Computed values

We ran r2SCAN meta-GGA on Sr4ZrRu3O12 (C2/m, No. 12) and found that its shear elastic modulus is 51 GPa and its E is 135 GPa.

When CaHf3N4 (I4/mmm, No. 139) is calculated with r²SCAN+rVV10, the bulk modulus is 245 GPa.

When SrTi2O5 (C2, No. 5) is calculated with HSE06 hybrid DFT, the theoretical smallest valence-to-conduction band separation at the same k-point is 4.18 eV.

We ran r2SCAN meta-GGA on YPt8P2 (C2/m, No. 12) and found that its enthalpy of formation is -0.71 eV atom⁻¹.